{"compound": "Na4AuHg", "space_group": "I422", "method": "PBEsol", "density [g/cm³]": 5.13, "states at Fermi level [per eV per atom]": 0.39}
{"compound": "CaMg2", "space_group": "P63/mmc", "method": "PBE", "density [g/cm³]": 1.73, "energy above competing phases [meV/atom]": -48, "cohesive energy [eV/atom]": 1.76, "states at Fermi level [per eV per atom]": 0.64}
{"compound": "Heusler Fe2VSi", "method": "r2SCAN", "density [g/cm³]": 7.11, "energy above competing phases [meV/atom]": -21, "cohesive energy [eV/atom]": 5.03, "states at Fermi level [per eV per atom]": 0.36}
{"compound": "thallium indium diselenide", "space_group": "R-3m", "lab value": "TlInSe2 (tetragonal, I4/mcm): density = 7.18 g/cm³ (single crystal, 293 K)", "method": "r2SCAN", "density [g/cm³]": 7.27, "energy above competing phases [meV/atom]": 25, "cohesive energy [eV/atom]": 3.04}
{"compound": "LaMgZn", "space_group": "P-62m", "method": "r2SCAN", "density [g/cm³]": 5.01, "energy above competing phases [meV/atom]": -9, "cohesive energy [eV/atom]": 2.66, "states at Fermi level [per eV per atom]": 0.85}
{"compound": "Nb6SnSb (niobium tin antimonide)", "space_group": "Pm-3", "method": "r2SCAN", "density [g/cm³]": 8.93, "energy above competing phases [meV/atom]": -2, "cohesive energy [eV/atom]": 5.85, "states at Fermi level [per eV per atom]": 1.11}
{"compound": "Li-Nb-Pd compound Li3NbPd2", "space_group": "P4/mmm", "method": "r2SCAN", "density [g/cm³]": 5.61, "energy above competing phases [meV/atom]": 73, "cohesive energy [eV/atom]": 3.48, "states at Fermi level [per eV per atom]": 0.46}
{"compound": "Y-Ag-Pb compound YAgPb2", "space_group": "P4/mmm", "method": "r2SCAN", "density [g/cm³]": 10.02, "energy above competing phases [meV/atom]": 40, "cohesive energy [eV/atom]": 3.51, "states at Fermi level [per eV per atom]": 0.40}